{"compound": "TaOF3", "space_group": "Cmcm", "method": "r2SCAN+rVV10", "theoretical monolayer Eg,dir − Eg [eV]": 0.00, "depth of the highest occupied state below the vacuum level in an isolated layer [eV]": 10.19, "vacuum-level shift from one side of a freestanding layer to the other [eV]": 0.00, "theoretical Eg(monolayer) − Eg(bulk) [eV]": 0.12, "net sheet magnetisation of a free-standing layer [μB per nm²]": 0}